Task: estimate the PET-OMat-S (machine-learned potential) result for MoTiGe (space group P3m1) (remark: without LO-TO splitting).
Answer: highest optical phonon frequency at Γ 313 cm-1

Q: What does PET-OMAD-S (machine-learned potential) give for C15 Bi2K (remark: without LO-TO splitting)?
A: The highest optical phonon frequency at Γ is 100 cm-1.

Q: What does SevenNet-l3i5 (machine-learned potential) give for Ba2N (space group R-3m) (+1% biaxial strain in the (0001) plane) (remark: without LO-TO splitting)?
A: The highest optical phonon frequency at Γ is 195 cm-1.

Q: What does MACE-MPA-0 (machine-learned potential) give for TiAl2Ru3 (space group P4/mmm) (remark: without LO-TO splitting)?
A: The highest optical phonon frequency at Γ is 319 cm-1.